Computed values

When Ni5GeAl (No. 123) is calculated with HSE (remark: doubtful: it relaxed to a cell whose proportions differ from the given one's by over 8%), the enthalpy of formation is -0.18 eV per atom.
We ran r²SCAN on Al5As3Bi2 (No. 160) and found that its enthalpy of formation is -0.31 eV per atom.
We ran HSE on TiSn2O6 (P-31m) and found that its enthalpy of formation is -2.02 eV per atom.
We ran DFT-LDA on ZrWS4 (zirconium tungsten sulfide) (No. 8) and found that its enthalpy of formation is -1.36 eV per atom.
We ran HSE on PbGe4C (P3m1) and found that its enthalpy of formation is 0.54 eV per atom.
When TaWRu4Ir2 (C2/m) is calculated with r²SCAN, the enthalpy of formation is -0.29 eV per atom.
When TiIrPdCu (F-43m) is calculated with r2SCAN+SOC, the enthalpy of formation is -0.52 eV per atom.
When ordered Ba2SnSe0.5S3.5 (No. 1) is calculated with HSE (remark: doubtful: it includes the strain energy of another functional's geometry), the enthalpy of formation is -1.58 eV per atom.
We ran r²SCAN on ordered BeSe0.25Te0.75 (No. 115) and found that its enthalpy of formation is -0.56 eV per atom.
We ran HSE on CdVO3 (cadmium vanadium oxide) (No. 63) and found that its enthalpy of formation is -2.08 eV per atom.
We ran r²SCAN on ordered Hf1.5Ti0.5Rh (No. 123) and found that its enthalpy of formation is -0.61 eV per atom.
We ran HSE on Rb2PbSb2 (rubidium lead antimonide) (No. 72) and found that its enthalpy of formation is -0.31 eV per atom.
We ran r²SCAN on Li2BaS2 (lithium barium sulfide) (No. 164) and found that its enthalpy of formation is -1.85 eV per atom.
We ran rVV10 on TiSiO4 (No. 13) (remark: doubtful: it includes the strain energy of another functional's geometry) and found that its enthalpy of formation is -2.94 eV per atom.
When AuAgS4 (gold silver sulfide) (No. 13) is calculated with r²SCAN, the enthalpy of formation is -0.09 eV per atom.
We ran GGA-PBEsol on Ti5Cu3 (Im-3m) and found that its enthalpy of formation is 0.00 eV per atom.
When Bi2Te2Se (R-3m) is measured, the formation enthalpy is -112 kJ/mol. When Bi2Te2Se (No. 11) is calculated with PET-OMat-S (machine-learned potential), the enthalpy of formation is -0.21 eV per atom.
When BeZn2PbTe4 (beryllium zinc lead telluride) (No. 111) is calculated with PET-OMat-S (machine-learned potential), the enthalpy of formation is -0.28 eV per atom.
When BVO4 (No. 82) is calculated with SCAN, the enthalpy of formation is -2.56 eV per atom.
When Mg3IrNi2In3 intermetallic (No. 189) is calculated with r²SCAN, the enthalpy of formation is -0.19 eV per atom.
When ordered Cd0.8Mg0.2Te (No. 119) is calculated with DFT-LDA, the enthalpy of formation is -0.46 eV per atom.
When Hf2CuGa intermetallic (No. 38) is calculated with N12, the enthalpy of formation is -0.34 eV per atom.
We ran GGA-PBEsol on Nb4MoN5 (niobium molybdenum nitride) (No. 38) and found that its enthalpy of formation is -1.18 eV per atom.
We ran r²SCAN on TaVAu10 intermetallic (No. 44) (remark: not the ground state; doubtful) and found that its enthalpy of formation is -0.03 eV per atom.
We ran r2SCAN-L on Sr2MnO2Cl2 (No. 139) (remark: doubtful: it includes the strain energy of another functional's geometry) and found that its enthalpy of formation is -2.49 eV per atom.
When Sr2ZnTe2F2 (P-4m2) is calculated with WC, the enthalpy of formation is -2.28 eV per atom.
When InAl2PAs2 (No. 71) is calculated with r2SCAN-L (remark: doubtful: it includes the strain energy of another functional's geometry), the enthalpy of formation is -0.19 eV per atom.
We ran LAK on Y2S2Te (No. 71) (remark: doubtful: it includes the strain energy of another functional's geometry) and found that its enthalpy of formation is -2.15 eV per atom.
We ran AM05 on MnCoNi10 intermetallic (No. 12) (remark: doubtful: it includes the strain energy of another functional's geometry) and found that its enthalpy of formation is -0.02 eV per atom.
When In2Ge2ScGaTe6 (No. 5) is calculated with HSE, the enthalpy of formation is -0.42 eV per atom.
We ran HSE on ZrMo3C4 (zirconium molybdenum carbide) (No. 139) and found that its enthalpy of formation is -0.09 eV per atom.
When Sc4YAl3N8 (scandium yttrium aluminum nitride) (No. 160) is calculated with PET-MAD-S 1.6 (machine-learned potential), the enthalpy of formation is -1.81 eV per atom.